When tetragonal ordered Al0.5In0.5 (No. 123) is calculated with PBE+D3(BJ) (remark: doubtful: the cell and its end members may not have kept one structure), the energy of mixing from Al and In in the Fm-3m structure is 190.5 meV/atom. We ran TPSS on cubic ordered Al0.25In0.75 (No. 221) (remark: doubtful: the cell and its end members may not have kept one structure) and found that its energy of mixing from Al and In in the Fm-3m structure is 126.9 meV/atom.